I4/m Nb5Se4(100) on Fm-3m ZrO2(110), fit 2 | r2SCAN+rVV10 (remark: this method failed a lab check: work of separation) | W_sep 0.679 J/m^2
δ-NbN(100) covered by NbC(100) | r2SCAN+rVV10 | W_sep 3.22 J/m^2 | shortest nearest-neighbour distance across the interface 2.24 Å | contact potential 0.430 eV
GaSb(110) covered by KSnAs(10-10) | r2SCAN+rVV10 | W_sep 0.577 J/m^2 | shortest nearest-neighbour distance across the interface 2.71 Å | potential step due to the interface dipole -1.52 eV
CaO(100) covered by Te(10-10) | r2SCAN+rVV10 | W_sep 0.373 J/m^2 | shortest nearest-neighbour distance across the interface 2.32 Å | potential step due to the interface dipole 1.04 eV
AlSb(110) covered by TiAl3(112) | r2SCAN+rVV10 (remark: this method failed a lab check: work of separation) | W_sep 1.34 J/m^2
AlSb(110) covered by Li2Se(110) | r2SCAN+rVV10 | W_sep 1.03 J/m^2 | shortest nearest-neighbour distance across the interface 2.53 Å | potential step due to the interface dipole -1.40 eV
CaB2O4(001) covered by Cu2O(110) | r2SCAN+rVV10 | W_sep 0.778 J/m^2 | shortest nearest-neighbour distance across the interface 1.88 Å | potential step due to the interface dipole 1.87 eV
R-3 BiI3(01-12) on F-43m InP(111)B | r2SCAN+rVV10 | W_sep 0.484 J/m^2 | shortest nearest-neighbour distance across the interface 2.48 Å | potential step due to the interface dipole 0.550 eV
Cs2PtCl6(100) covered by ferroelectric orthorhombic ZrO2(100) | r2SCAN+rVV10 | W_sep 0.249 J/m^2 | shortest nearest-neighbour distance across the interface 3.08 Å | potential step due to the interface dipole 1.37 eV
LiB3O5(100) covered by hexagonal CdSe(11-20) | r2SCAN+rVV10 | W_sep 0.305 J/m^2 | shortest nearest-neighbour distance across the interface 2.27 Å | potential step due to the interface dipole 0.835 eV
Ba3SiO5(112) covered by PbSe(110) | r2SCAN+rVV10 | W_sep 0.548 J/m^2 | shortest nearest-neighbour distance across the interface 2.26 Å | potential step due to the interface dipole 1.63 eV
RbErO2(0001) covered by SrGa4(101) | r2SCAN+rVV10 (remark: this method failed a lab check: work of separation) | W_sep 0.432 J/m^2